crystal & space group & case & method & ΔE relative to P2/c [meV/atom] \\
\hline
M'-YTaO$_{4}$ & P2/c, No. 13 & started as Pc & PBEsol & 0.00 \\